{"compound": "N2* → 2 N* on Si-terminated NbSi2(10-12) with 15.6 Si atoms per nm² preadsorbed", "system": "surface cell area 1.53 nm²", "method": "rev-vdW-DF2", "remark": "the layer has a lower arrangement that the search missed; the barrier may be far too high, as the path may not begin at the reactant's lowest pose; the layer is metastable", "nitrogen–nitrogen distance in the transition structure (bond being broken) [Å]": 2.00, "TS imaginary mode frequency with a frozen slab (absolute value) [cm⁻¹]": 465, "net Bader charge of the adsorbate at the transition state [e]": -3.40, "ZPE correction to the forward barrier [eV]": 0.01}
{"compound": "reaction N2H4* → 2 NH2* on Ir(111) precovered with 2.5 Me-amd per nm²", "system": "1.61 nm² cell, Me-amd: N,N'-dimethylacetamidinate", "method": "rev-vdW-DF2", "nitrogen–nitrogen distance in the transition structure (bond being broken) [Å]": 1.86, "TS imaginary mode frequency with a frozen slab (absolute value) [cm⁻¹]": 324, "net Bader charge of the adsorbate at the transition state [e]": 0.01, "ZPE correction to the forward barrier [eV]": -0.08}